1. (O2)RhF5 (space group C2/m): r²SCAN+rVV10 number of 4d electrons per rhodium atom in filled states 6.5, occupied Rh 4d band center relative to the Fermi level -4.23 eV, number of 2p electrons per oxygen atom in filled states 3.5, occupied O 2p band center relative to the Fermi level -5.79 eV, number of 2p electrons per fluorine atom in filled states 5.5, occupied F 2p band center relative to the Fermi level -3.53 eV
2. Ca1 Cs4 F5 (space group I4/m): r²SCAN number of 5p electrons per cesium atom in filled states 5.9, Cs 5p-band center vs. VBM (occupied states) -10.81 eV, number of 2p electrons per fluorine atom in filled states 5.8, F 2p-band center vs. VBM (occupied states) -6.31 eV
3. Ca5Sn2Bi (space group I4/mcm): r²SCAN number of 6p electrons per bismuth atom in filled states 4.9, Bi 6p-band center vs. VBM (occupied states) -2.30 eV
4. Co4 O8 Zn1 (space group C2/m): r²SCAN+U number of 3d electrons per zinc atom in filled states 9.9, Zn 3d-band center vs. VBM (occupied states) -4.95 eV, number of 3d electrons per cobalt atom in filled states 7.0, Co 3d-band center vs. VBM (occupied states) -2.93 eV, number of 2p electrons per oxygen atom in filled states 4.9, O 2p-band center vs. VBM (occupied states) -3.37 eV
5. Mg1 Pa1 Se4 Tl2 (space group P2/m): r²SCAN+rVV10 number of 4p electrons per selenium atom in filled states 4.6, Se 4p-band center vs. VBM (occupied states) -3.11 eV
6. Ca1 Cs2 P2 Yb1 (space group P$\bar{4}$m2): r²SCAN+rVV10 number of 4f electrons per ytterbium atom in filled states 13.9
7. LaCu2PuO2Se2 (space group P4mm): r²SCAN number of 5d electrons per lanthanum atom in filled states 1.3, La 5d-band center vs. VBM (occupied states) -4.88 eV, number of 4f electrons per lanthanum atom in filled states 0.2, La 4f-band center vs. VBM (occupied states) -3.78 eV, number of 3d electrons per copper atom in filled states 9.8, Cu 3d-band center vs. VBM (occupied states) -2.84 eV
8. C$_{6}$H$_{3}$ClN$_{3}$S$_{2}$Se$_{2}$ (space group P2$_{1}$2$_{1}$2$_{1}$): r²SCAN+rVV10 number of 4p electrons per selenium atom in filled states 3.7, Se 4p-band center vs. VBM (occupied states) -4.41 eV, number of 3p electrons per sulfur atom in filled states 3.6, S 3p-band center vs. VBM (occupied states) -4.75 eV, number of 3p electrons per chlorine atom in filled states 5.0, Cl 3p-band center vs. VBM (occupied states) -5.29 eV
9. Ge2 Sb1 Sr5 (space group I4/mcm): r²SCAN number of 4s electrons per germanium atom in filled states 1.7, Ge 4s-band center vs. VBM (occupied states) -7.77 eV, number of 4p electrons per germanium atom in filled states 4.0, Ge 4p-band center vs. VBM (occupied states) -1.49 eV, number of 5s electrons per antimony atom in filled states 1.8, Sb 5s-band center vs. VBM (occupied states) -9.07 eV
10. SmVO3 (space group P21/c): r²SCAN+U number of 5d electrons per samarium atom in filled states 1.2, Sm 5d-band center vs. VBM (occupied states) -4.65 eV, number of 3d electrons per vanadium atom in filled states 3.1, V 3d-band center vs. VBM (occupied states) -2.43 eV, number of 2p electrons per oxygen atom in filled states 5.0, O 2p-band center vs. VBM (occupied states) -4.12 eV
11. Ca3 N6 Pu2 Zr1 (space group C2/m): r²SCAN number of 6d electrons per plutonium atom in filled states 1.7, Pu 6d-band center vs. VBM (occupied states) -3.18 eV, number of 5f electrons per plutonium atom in filled states 4.9, Pu 5f-band center vs. VBM (occupied states) -1.29 eV, number of 4d electrons per zirconium atom in filled states 2.1, Zr 4d-band center vs. VBM (occupied states) -3.07 eV
12. Co1 O8 P2 Pb1 (space group C2/m): r²SCAN+U number of 6s electrons per lead atom in filled states 0.9, Pb 6s-band center vs. VBM (occupied states) -8.64 eV, number of 6p electrons per lead atom in filled states 0.9, Pb 6p-band center vs. VBM (occupied states) -5.81 eV, number of 3d electrons per cobalt atom in filled states 7.1, Co 3d-band center vs. VBM (occupied states) -2.27 eV
13. Ca5Ge2Bi (space group I4/mcm): r²SCAN number of 6p electrons per bismuth atom in filled states 4.9, Bi 6p-band center vs. VBM (occupied states) -2.50 eV
14. K2CrF8 (space group C2/m): r²SCAN number of 3p electrons per potassium atom in filled states 6.0, K 3p-band center vs. VBM (occupied states) -9.79 eV, number of 3d electrons per chromium atom in filled states 3.6, Cr 3d-band center vs. VBM (occupied states) -4.58 eV, number of 2p electrons per fluorine atom in filled states 5.5, F 2p-band center vs. VBM (occupied states) -2.66 eV
15. Ce1 Cu2 La1 O2 Te2 (space group Pm): r²SCAN number of 4f electrons per cerium atom in filled states 1.2, Ce 4f-band center vs. VBM (occupied states) -0.47 eV, number of 3d electrons per copper atom in filled states 9.8, Cu 3d-band center vs. VBM (occupied states) -2.96 eV, number of 2p electrons per oxygen atom in filled states 4.7, O 2p-band center vs. VBM (occupied states) -4.63 eV
16. Br6 Cs2 Cu2 Rb1 (space group P$\bar{1}$): r²SCAN+U+rVV10 number of 4p electrons per bromine atom in filled states 5.6, Br 4p-band center vs. VBM (occupied states) -1.93 eV
17. Ag1 Mo1 O8 S2 (space group C2/m): r²SCAN+U number of 4d electrons per silver atom in filled states 10, Ag 4d-band center vs. VBM (occupied states) -0.93 eV, number of 4d electrons per molybdenum atom in filled states 4.0, Mo 4d-band center vs. VBM (occupied states) -2.85 eV, number of 3p electrons per sulfur atom in filled states 1.2, S 3p-band center vs. VBM (occupied states) -7.48 eV
18. As1 Mn2 N2 Sr1 (space group P$\bar{1}$): r²SCAN number of 2p electrons per nitrogen atom in filled states 4.3, N 2p-band center vs. VBM (occupied states) -4.12 eV
19. La1 Na2 Np1 S4 (space group P2/m): r²SCAN number of 5d electrons per lanthanum atom in filled states 1.8, number of 4f electrons per lanthanum atom in filled states 0.2, La 4f-band center vs. VBM (occupied states) -2.61 eV, number of 6d electrons per neptunium atom in filled states 1.9, number of 5f electrons per neptunium atom in filled states 4.2, Np 5f-band center vs. VBM (occupied states) -0.72 eV
20. Ru1 Se4 V1 (space group P1): r²SCAN+rVV10 number of 4d electrons per ruthenium atom in filled states 6.9, occupied Ru 4d band center relative to the Fermi level -3.20 eV, number of 3d electrons per vanadium atom in filled states 3.8, occupied V 3d band center relative to the Fermi level -2.54 eV, number of 4p electrons per selenium atom in filled states 4.3, occupied Se 4p band center relative to the Fermi level -3.52 eV
21. RbK2CrF8 (space group P2/m): r²SCAN+U number of 2p electrons per fluorine atom in filled states 5.6, F 2p-band center vs. VBM (occupied states) -2.65 eV
22. Pa1 S6 U2 (space group Immm): r²SCAN number of 3p electrons per sulfur atom in filled states 4.4, occupied S 3p band center relative to the Fermi level -3.58 eV
23. Co1 Fe1 O6 Y2 (space group C2/m): r²SCAN+U number of 4d electrons per yttrium atom in filled states 1.2, Y 4d-band center vs. VBM (occupied states) -3.40 eV, number of 3d electrons per cobalt atom in filled states 7.1, Co 3d-band center vs. VBM (occupied states) -2.48 eV, number of 3d electrons per iron atom in filled states 5.6, Fe 3d-band center vs. VBM (occupied states) -5.84 eV
24. C3 Ca4 S1 (space group P$\bar{1}$): r²SCAN number of 2p electrons per carbon atom in filled states 3.6, number of 3p electrons per sulfur atom in filled states 5.4, occupied S 3p band center relative to the Fermi level -4.43 eV
25. Ba3 N3 Np2 O4 (space group P$\bar{1}$): r²SCAN number of 2p electrons per oxygen atom in filled states 4.9, O 2p-band center vs. VBM (occupied states) -3.61 eV, number of 2p electrons per nitrogen atom in filled states 3.8, N 2p-band center vs. VBM (occupied states) -2.50 eV
26. F2 Ti1 (space group Pc): r²SCAN+U+rVV10 number of 3d electrons per titanium atom in filled states 2.5, Ti 3d-band center vs. VBM (occupied states) -2.09 eV, number of 2p electrons per fluorine atom in filled states 5.6, F 2p-band center vs. VBM (occupied states) -7.03 eV
27. Cl6 Cu1 Eu1 K2 (space group P$\bar{1}$): r²SCAN+U+rVV10 number of 3p electrons per potassium atom in filled states 6.0, occupied K 3p band center relative to the Fermi level -13.27 eV, number of 5d electrons per europium atom in filled states 1.6, number of 4f electrons per europium atom in filled states 6.6, occupied Eu 4f band center relative to the Fermi level -0.68 eV, number of 3d electrons per copper atom in filled states 9.6
28. Cl1 N1 Pu1 (space group R$\bar{3}$m): r²SCAN+rVV10 number of 6d electrons per plutonium atom in filled states 1.6, Pu 6d-band center vs. VBM (occupied states) -3.39 eV, number of 5f electrons per plutonium atom in filled states 4.9, Pu 5f-band center vs. VBM (occupied states) -1.29 eV, number of 2p electrons per nitrogen atom in filled states 3.7, N 2p-band center vs. VBM (occupied states) -2.63 eV
29. BiCuF6 (space group Fm-3m): r²SCAN+U number of 2p electrons per fluorine atom in filled states 5.6, F 2p-band center vs. VBM (occupied states) -3.05 eV
30. Ca6 N1 Si2 (space group Fm$\bar{3}$m): r²SCAN number of 3p electrons per silicon atom in filled states 4.4, Si 3p-band center vs. VBM (occupied states) -1.09 eV, number of 2p electrons per nitrogen atom in filled states 4.9, N 2p-band center vs. VBM (occupied states) -2.78 eV